Computed values

the first transition state in the aqueous cleavage of the W-O bond of WO2(OH)-OWO2OH (a cluster model of WO3) by HF with H3O⁺, 3 further explicit waters, etchant at 1 mol/L, its parts already together, a path on which the metal first binds the new group; at this point: W-F forms and H transfer by ωB97M-V/SMD//B3LYP-D4 => W-O Wiberg bond order (bond to the leaving group) 1.03